Computed values

ordered GaTe<sub>0.625</sub>Se<sub>0.375</sub> (space group #6), Pm order with 47% unlike pairs | rev-vdW-DF2 | calculated band-gap energy 0.27 eV
UFeSn (space group #189) | PBEsol (remark: doubtful) | theoretical density 12.45 g/cc | mean nearest-neighbour distance 2.717 Å | cell parameter a 6.967 Å | lattice constant c 3.927 Å | ⟨d⟩ from the Sn site to its 12 NNs 2.959 Å
PdSe (space group P63/mmc) | LDA (remark: doubtful) | average Fermi velocity 4.951 10⁵ m/s
Fe (space group #225), +1.5% uniaxial strain along [111] | PBEsol | cell parameter a 3.419 Å | theoretical density 9.279 g/cc | mean nearest-neighbour distance 2.404 Å | shortest Fe–X distance (X in the first shell) 2.404 Å | maximum first-shell bond length around iron 2.432 Å | mean transverse strain ε<sub>trans</sub> -0.230 %; vs lab value: unstrained Fe (fcc, Fm-3m): a = 3.59 Å (metastable fcc phase); unstrained Fe (α, Im-3m): density 7.87 g/cm³
Al<sub>2</sub>SiSe (space group #166) | PBEsol | formation energy from the elements -0.17 eV/atom
WHf<sub>3</sub>S<sub>4</sub>Se<sub>4</sub> (space group #9) | r2SCAN | theoretical density 6.986 g/cc | mean nearest-neighbour distance 2.518 Å | cell parameter a 12.73 Å | lattice parameter b 7.196 Å | lattice constant c 12.72 Å | lattice parameter β (conventional cell) 108.4 deg
Ni<sub>8</sub>AgSn<sub>3</sub> (space group #187) | PBEsol | formation energy from the elements -0.08 eV/atom
Tl2ZnS2 (space group Ibam) | HSE06 | calculated band-gap energy 1.75 eV
RbLiGeF<sub>6</sub> (space group #149) | PBEsol | shear modulus (VRH average) 14.08 GPa | Young's modulus E in the Hill approximation 36.49 GPa | c<sub>11</sub> 51.45 GPa | c<sub>12</sub> 21.48 GPa | c<sub>13</sub> 18.72 GPa
Ba<sub>5</sub>Mg (space group #65) | LDA (remark: doubtful: it includes the strain energy of another functional's geometry) | formation energy from the elements 0.06 eV/atom
NaAgIn2Se4 (space group Aem2) | r2SCANh | calculated band-gap energy 1.06 eV
Re<sub>3</sub>Pd<sub>5</sub> (space group #65) | r2SCAN | electronic DOS in a window of about ±0.4 eV centered on the Fermi energy 1.118 states/eV per atom
Al8P3Sb5 (space group P3m1), on the lattice of Ga8P3Sb5 | r2SCAN | mean nearest-neighbour distance 2.498 Å | ⟨d⟩ from the Al site to its 4 NNs 2.553 Å
Mn<sub>2</sub>CoSi (space group #216) | r2SCAN | theoretical density 6.627 g/cc | mean nearest-neighbour distance 2.521 Å | cell parameter a 5.822 Å | ⟨d⟩ from the Si site to its 8 NNs 2.521 Å
FeVP<sub>2</sub>O<sub>8</sub>F<sub>2</sub> (space group #2) | PBEsol | volume 11.8 Å³ per atom
C<sub>3</sub>H<sub>9</sub>Br<sub>2</sub>ITe (space group #15) | r2SCAN (remark: doubtful) | direction-averaged hole mass m<sub>h</sub> (harmonic mean) 8.441 m_e
Ba<sub>3</sub>As<sub>2</sub>S<sub>8</sub> (space group #164) | PBEsol (remark: doubtful) | ⟨ε<sub>∞</sub>⟩ 6.095 | long-wavelength index of refraction (isotropic average) 2.469
KNaNb<sub>2</sub>Se<sub>6</sub> (space group #35) | PBEsol | shear modulus (VRH average) 12.44 GPa | Young's modulus E in the Hill approximation 32.92 GPa | Hill-averaged Poisson ratio 0.323 | aggregate compressional wave velocity V<sub>P</sub> 3.177 km s⁻¹ | polycrystalline transverse sound velocity 1.625 km s⁻¹ | Debye characteristic temperature from elastic data 184.3 K
W3MoO12 (space group Pmm2), at 8 GPa | r2SCAN | volume 13.4 Å³ per atom
SrMnP (space group P4/nmm), at 4.5 GPa | PBEsol | compression modulus 64 GPa
Mn<sub>5</sub>Pt<sub>4</sub>Au (space group #123), spins ferromagnetic | r2SCAN | cell parameter a 2.972 Å | lattice constant c 17.30 Å | theoretical density 13.60 g/cc | mean nearest-neighbour distance 2.711 Å
C7H6FN3O4S2 (space group P1), -1.2% biaxial strain in the (001) plane | PET-OMAD-S+D3(BJ) (machine-learned potential) | E(ε) − E(0) 0.319 meV per atom | mean in-plane normal stress in the tension-positive convention -0.399 GPa
Ni<sub>3</sub>Al (space group #65) | HSE06 | volume 11.0 Å³ per atom
Ar (space group Fm-3m), at 2 GPa | DD-RSH-CAM | calculated band-gap energy 14.54 eV; vs lab value: Ar (solid) at ambient pressure: band gap 14.2 eV (direct)